With rVV10, we obtain for C14H30Cl2N4O8 (P1, no. 1) a frequency of the lowest Γ-point optical mode (negative values denote imaginary frequencies) of 22.82 cm^-1. With DFT-PBEsol, we obtain for PbPtO4 (I41md) a frequency of the lowest Γ-point optical mode (negative values denote imaginary frequencies) of -125.5 cm^-1. Calculations on Ge (C2/m, no. 12) with DFT (r2SCAN) yield a frequency of the lowest Γ-point optical mode (negative values denote imaginary frequencies) of 58.05 cm^-1. Calculations on Au7Pt (I4/mmm) with hybrid DFT (HSE06) yield a frequency of the lowest Γ-point optical mode (negative values denote imaginary frequencies) of 60.27 cm^-1.